DFT results

Boltzmann equation in r2SCAN predicts that Cu2S (P43212) (temperature: 150) has an average κL at 150 K (BTE, r2SCAN) of 2.14 W/(m K), a minimum over directions of the lattice thermal conductivity κl at 150 K from r2SCAN Boltzmann transport of 1.68 W/(m K), an anisotropy factor κ_lat(max)/κ_lat(min) at T = 150 K from the BTE with the r2SCAN meta-GGA of 1.41, a mean fractional phonon linewidth at T = 150 K from r²SCAN Boltzmann transport calculations of 2.58 % and a relative coherence contribution to the lattice thermal conductivity at 150 K (BTE, r2SCAN) of 6.70 %.